## Ti5Si3 [P63/mcm], (10-11) surface, outer planes as cut: Ti2/Si/Ti/TiSi at depths of 0.0/0.6/0.7/1.0 Å
rev-vdW-DF2 results
remark: not checked against measurements
work function: 3.81 eV
lab value: Ti5Si3 (P63/mcm): work function = 3.71 eV

## amorphous 3:2:1 indium-gallium-zinc oxide, O atom (bonded to 3 In and 1 Zn; 3.50 Å from the defect) at interstitial H (charge -1; as a hydroxyl; nearest metals Zn at 2.3 Å, Ga at 2.5 Å, In at 2.7 Å, In at 2.7 Å and In at 2.7 Å)
HSE06 on r2SCAN geometries results
remark: such values missed their lab check; a learned potential made the glass; it may ionize in a larger cell; metals trap two of the electrons, and in HSE06 such forms are almost never as stable as charge +1; includes a lasting rearrangement of the glass
quadrupole coupling C_Q of ¹⁷O: -1.37 MHz

## regular Si-Si bond near the SiO2/strained-Si0.75Ge0.25(001) interface (lattice-matched in plane to Si), 1.6 Å into the Si0.75Ge0.25 from interface 1, total charge 0, reaction: Si-Si + NH3 → Si-NH2 + H-Si
HSE results
remark: one path at one site in one model; the bonds that change differ from those named; the start differs between HSE06 and r2SCAN; not checked against measurements
energy of the initial state relative to the neutral site alone and NH3 in the gas: 0.38 eV

## wz-Al0.75Sc0.25N alloyed with As at an anion fraction of 8.33%, σ = 0, single SQS configuration, Al36Sc12N44As4
r²SCAN results
static permittivity perpendicular to c (at fixed strain): 10.43
static permittivity along c (at fixed strain): 14.66

## amorphous TiO2 surface bearing 4.1 OH groups per nm², MoO2Cl2 adsorbed on a full inhibitor layer of (dimethylamino)trimethylsilane (bound by SiMe3(NMe2) + H* → SiC3H9* + C2H7N; 3.4 per nm²), less one molecule per cell,, A = 1.46 nm², P = 10 Pa
transition-state theory on rev-vdW-DF2//r2SCAN+rVV10 results
remark: not checked against measurements; one patch of a glass that a learned potential made; with estimated vibrations
log10 of the equilibrium fractional coverage by the intact molecule, ignoring reactions (400 °C): -9.7

## gas-phase reaction Te(NEtMe)2 + NH3 → Te(NH2)(NEtMe) + HNEtMe
r2SCAN-D4//PBE0-D3(BJ) results
remark: not checked against measurements
reaction enthalpy at 298 K: 8.8 kJ/mol

## PtSi [No. 62], substitutional Al on the Pt site (Al_Pt)
PBEsol + defect scattering theory results
remark: not checked against measurements; the crystal distorts easily, so it may depend on the cell
residual resistivity in the dilute limit (averaged over directions): 34.8 μΩ cm per at.%
residual resistivity in the dilute limit (along a): 32.0 μΩ cm per at.%
residual resistivity in the dilute limit (along b): 26.6 μΩ cm per at.%
residual resistivity in the dilute limit (along c): 45.9 μΩ cm per at.%

## bare Mo(110) surface, reaction Ti(NMe2)4 → Ti(NMe2)3* + NMe2* (Ti(NMe2)4 = tetrakis(dimethylamido)titanium), A = 1.12 nm² per cell
optB88-vdW//r2SCAN+rVV10 results
remark: not checked against measurements
reaction energy (from the separated reactants to the adsorbed products): -2.74 eV

## InAs [No. 216], Ge_In at the (111) intrinsic stacking fault, charge state +1
HSE06 on r2SCAN geometries (VASP) results
remark: not checked against measurements; uncertain by about 0.005 eV from the potential step across the fault
segregation energy (on the site nearest the fault plane, negative if bound, from the side of the polar fault on which the guest's energy is lower): 0.027 eV
segregation energy (on the lowest site near the fault, negative if bound, from the side of the polar fault on which the guest's energy is lower): -0.001 eV

## dissociation of [Fe(C4H4O6)(H2O)4]⁺ into [Fe(C4H3O6)(H2O)3], H2O and H⁺ in water, ligand, in any protonation state: L-tartrate
PBE0-D3(BJ)/SMD//B3LYP-D4 with 12 explicit outer waters results
remark: the same calculation in ωB97M-V/SMD missed its lab check; the method's mean absolute error on like measurements is 2.2 log units
pKa at 25 °C: 1.6

## gas-phase electron–GeF4(NH3) collision process yielding the GeF3(NH3)⁺ fragment ion, a neutral F atom and 2 free electrons
B2GP-PLYP-D3(BJ)//ωB97X-D3(BJ) results
remark: not checked against measurements
thermochemical threshold energy at 0 K: 12.25 eV

## gaseous TeH(NHMe), name: hydrido(methylamido)tellurium
ωB97M-V without VV10//ωB97X-D3(BJ) results
remark: not checked against measurements
mean static electronic polarizability: 9.53 Å³

## 3C-SiC [No. 216], N-vacancy pair (N_C–Vac_Si), 3C polytype, charge 0, spin 3/2, about C3v symmetry, nucleus: C with 3 Si at 1.84 Å, with the most spin, mean of 3 alike
HSE results
remark: a state with opposed spins is lower; not HSE06's ground state
isotropic ¹³C hyperfine coupling a: 35.8 MHz
axial ¹³C hyperfine coupling b (A∥ = a + 2b): 21.5 MHz
net spin on the atom (in its Voronoi cell): 0.766 electrons
net s spin on the atom (in its PAW sphere): 0.028 electrons
net p spin on the atom (in its PAW sphere): 0.366 electrons

## CH3CHNC(CH3)NC(CH2)CH3 adsorbed on Ni-terminated δ-Ni2Si(100) (axes b < a < c)
rev-vdW-DF2 results
remark: this method missed its lab check
adsorption energy (negative if bound): -3.11 eV
formation energy (against CH4(g), NH3(g) and H2(g)): 5.67 eV

## amorphous 1:3:2 indium-gallium-zinc oxide, Ga atom (bonded to 4 O; 3.56 Å from the defect) at an O vacancy holding two H (charge +2; as one H on metal and a hydroxyl; the missing O was bonded to 1 In, 1 Ga and 2 Zn; nearest metals Ga at 1.7 Å, Zn at 2.1 Å, Zn at 2.3 Å, In at 2.8 Å and Ga at 3.5 Å)
r²SCAN results
remark: not checked against measurements; a learned potential made the glass; without the cell's charged background, about 0.2 eV higher per unit of positive charge; with the core hole its sign may differ
initial-state Ga 1s binding-energy shift (relative to its element's mean in the defect-free film): 0.32 eV
initial-state Ga 1s binding-energy shift (relative to the same atom without the defect): -0.04 eV

## α-quartz SiO2, substitutional As on the O site (As_O), charge-state-specific ground-state geometry
HSE results
remark: not checked against measurements
change in formation energy at a hydrostatic volume change of -1.5% (charge -1, Fermi level at the valence band top): 114 meV
change in formation energy at a hydrostatic volume change of +1.5% (charge -1, Fermi level at the valence band top): -112 meV
change in formation energy at -2% biaxial strain in the (001) plane (charge -1, Fermi level at the valence band top): 310 meV
change in formation energy at +2% biaxial strain in the (001) plane (charge -1, Fermi level at the valence band top): -313 meV
change in formation energy at -1% strain under uniaxial stress along [100] in the most favourable orientation (charge -1, Fermi level at the valence band top): 58 meV
change in formation energy at +1% strain under uniaxial stress along [100] in the most favourable orientation (charge -1, Fermi level at the valence band top): -114 meV

## bare Pt(111), one impact of a neutral 6.8 eV Xe atom, incident at 45° from the normal, on a line that passes 1.61 Å from Pt at the top and 0.84 Å from Pt at the top, slab at 0 K
r2SCAN molecular dynamics results
remark: not checked against measurements; one trajectory, not a mean
kinetic energy of the reflected Xe: 4.62 eV
share of its energy that the reflected Xe keeps: 67.9 %
exit angle of the reflected Xe (from the normal): 64 degrees
scattering angle of the reflected Xe (from its incident direction): 71 degrees

## Si0.5Ge0.5(100)-(2×1) surface, each dimer atom capped by one Cl, etch step (*Si)SiCl3 + Cl(g) → *Si• + SiCl4(g) (Cl• breaking the last Si-Si back bond; once the site has reacted with 2 Cl2), surface area of 1.22 nm² per cell
r2SCAN+rVV10 results
remark: not checked against measurements; includes the strain of a crowded layer; one random arrangement of the alloy; other bonds change too; without the halogen atom's spin-orbit coupling
reaction energy (from the separated reactants to the separated products): -4.21 eV
reaction energy (from the separated reactants to the adsorbed products, before desorption): -4.53 eV

## zinc-blende AlP [No. 216], interstitial Fe atom (Fe_i)
r2SCAN with HSE06 band edges results
remark: a lower state may be missing; a further charge may be stable
highest stable charge: 2 e
lowest stable charge: 0.00 e

## initially bare Ir(100), after adsorbing 0.9 H per nm², reaction H(g) → H(surface), 1.18 nm² cell
RPBE//r2SCAN+rVV10 results
remark: r2SCAN+rVV10 missed its lab check
mean reaction energy (from zero up to this coverage): -2.79 eV

## the gas-phase dissociative electron attachment e⁻ + ZnEt(OH) → Zn(OH)⁻ + C2H5
r2SCAN-D4//ωB97X-D3(BJ) results
remark: not checked against measurements
thermochemical threshold energy at 0 K: 1.28 eV

## GaAs [No. 216], Zn interstitial at the Ga-core 30° Shockley partial dislocation, Burgers vector 1/6⟨112⟩, line along ⟨110⟩, glide plane (111), core structure: glide set, with its core atoms paired along the line, one defect per 16.0 Å of line
HSE06 on r2SCAN geometries results
remark: the same calculation in r2SCAN missed its lab check in Si; the core shifts or is rebuilt, so it depends on the defects' spacing
binding energy to the dislocation (positive if they attract, charge 0): 1.44 eV

## NH2/NH-terminated β-Si3N4(0001) (6.0 NH2 nm⁻², 6.0 NH nm⁻²), band of the antisymmetric Mo-F stretch of F bonded to Mo (mixed with the torsion of NH2 bonded to Si; the lower in wavenumber of 2 such; one mode per cell) at the reacting site after the step N-MoF5* + NH3 → N-MoF4(NH2)* + HF (earlier: MoF6 binds at N-H and loses F as HF; one surface proton had also moved), in-plane cell area of 1.5 nm²
GGA-PBEsol results
remark: not checked against measurements; the product may have lower forms; less sure, as it couples to atoms that were held
infrared intensity (per cell, field normal to the surface): 1.6 km/mol

## Si [Fd-3m], in tension along [210], other stresses relaxed
RPBE results
true tensile stress (at 15% tensile strain): 16.9 GPa
true tensile stress (at 17.5% tensile strain): 18.3 GPa
true tensile stress (at 20% tensile strain): 19.0 GPa
true tensile stress (at 22.5% tensile strain): 19.1 GPa
true tensile stress (at 25% tensile strain): 18.9 GPa
true tensile stress (at 27.5% tensile strain): 18.4 GPa

## gas-phase dissociative ionization e⁻ + Ru(Me-amd)2(CO)2 → Ru(Me-amd)2(CO) + CO⁺ + 2 e⁻, Me-amd: N,N'-dimethylacetamidinato
ωB97M-V//ωB97X-D3(BJ) results
remark: not checked against measurements
thermochemical threshold energy at 0 K: 15.87 eV

## amorphous Ga2O3, O atom (bonded to 3 Ga; 2.74 Å from the defect) at an O vacancy holding one H (charge -1; as H on metal; the missing O was bonded to 3 Ga; nearest metals Ga at 1.3 Å, Ga at 1.6 Å, Ga at 2.6 Å, Ga at 3.5 Å and Ga at 3.5 Å)
r²SCAN results
remark: such values missed their lab check; a learned potential made the glass; metals trap two of the electrons, and in HSE06 such forms are almost never as stable as charge +1
quadrupole coupling C_Q of ¹⁷O: 6.44 MHz
field-gradient asymmetry η: 0.25

## bare Ru(0001) surface, reaction Ti(NMe2)4 → C8H23N4Ti* + H* (by C-H scission; Ti(NMe2)4 = tetrakis(dimethylamido)titanium) at a full inhibitor layer of (dimethylamino)trimethylsilane (bound by SiMe3(NMe2) → SiC5H14N* + ½ H2; 1.9 per nm²), A = 1.57 nm², P = 10 Pa
transition-state theory on optB88-vdW//r2SCAN+rVV10 results
remark: not checked against measurements; assumes that the H is carried off; the inhibitors move aside, over an unknown barrier; with estimated vibrations
log10 of the net rate per site in s⁻¹, ignoring competing reactions (150 °C): -12.8
log10 of the net rate per site in s⁻¹, ignoring competing reactions (250 °C): -11.7
log10 of the net rate per site in s⁻¹, ignoring competing reactions (350 °C): -10.9

## D022 Al3V [I4/mmm], (110) top surface, current along [1-11], single crystal with fully diffuse surfaces, D022 structure
r2SCAN + a Boltzmann size-effect model results
remark: not checked against measurements; its bulk resistivity comes from a calculation that missed its lab check
square-wire resistivity at 295 K (5 nm wide): 196 μΩ cm
square-wire resistivity at 295 K (10 nm wide): 121 μΩ cm
square-wire resistivity at 295 K (20 nm wide): 79.7 μΩ cm

## amorphous SiO2 (OH/Si = 1/6, modeled as Si36O75H6), reaction Si-OH + NH3 → Si-NH2 + H2O of one molecule with one Si-OH bond, at one 1.61 Å bond picked for a low transition state, with the attacked Si bonded to 4 O, and the leaving O to 1 H and 1 Si at an angle of 131° to the bond, before the molecule comes
r2SCAN+rVV10 results
remark: the glass is a bond-switching model
Bader charge of the attacked Si: 3.25 e
Bader charge of the leaving O: -1.50 e

## gas-phase dissociative electron attachment e⁻ + MoMe → Mo + CH3⁻
CCSD(T)//ωB97X-D3(BJ) results
remark: not checked against measurements
thermochemical threshold energy at 0 K: 1.98 eV

## cleavage of the Si–Ge bond by aqueous OH⁻ in the Si(GeH3)3-GeH3 cluster model of SiGe, 3 additional explicit H₂O, etchant at 1 mol L⁻¹, associative reaction path
ωB97M-V/SMD//B3LYP-D4 results
remark: this method missed its lab check
Gibbs energy of the reactant complex relative to the separated reactants (25 °C): 28.9 kJ/mol
Gibbs energy of the first transition state relative to the separated reactants (Si-O forms, 25 °C): 55.5 kJ/mol
Gibbs energy of the first intermediate relative to the separated reactants (adduct, 25 °C): 33.2 kJ/mol
Gibbs energy of the second intermediate relative to the separated reactants (with the bond broken and a new group on the center, 25 °C): 31.0 kJ/mol
Gibbs energy of the third transition state relative to the separated reactants (H transfer, 25 °C): 40.2 kJ/mol
Gibbs energy of the product complex relative to the separated reactants (25 °C): -46.1 kJ/mol

## F on O's site in amorphous In-Ga-Zn oxide (In:Ga:Zn = 4:1:1), at an O site originally bonded to In at 2.12 Å, In at 2.15 Å, In at 2.17 Å, In at 2.20 Å
HSE results
remark: a learned potential made the glass; not checked against measurements; one site in one model
reaction energy of filling the O vacancy (negative if favourable) (from ½F2, charge 0 when empty and +1 when filled, Fermi level at the conduction band minimum): -4.59 eV
reaction energy of filling the O vacancy (negative if favourable) (from ½F2, charge +2 when empty and +1 when filled, Fermi level at the conduction band minimum): -3.29 eV